## NiMn3Cr8S16 in R3m
r2SCAN results
electrons per atom (filled shells, Ni 3d): 8.4
band centre from the valence band top (filled shells, Ni 3d): -2.63 eV
electrons per atom (filled shells, Mn 3d): 5.3
band centre from the valence band top (filled shells, Mn 3d): -3.03 eV
electrons per atom (filled shells, Cr 3d): 4.7
band centre from the valence band top (filled shells, Cr 3d): -2.39 eV

## CoZnLa2O6 in R-3, #148
r2SCAN+U results
gap slope with pressure: 13.1 meV/GPa
calculated gap slope with log volume: -2.27 eV
calculated least direct gap slope with log volume: -2.09 eV
log moment slope with log volume: 1.66
hydrostatic bulk modulus: 173 GPa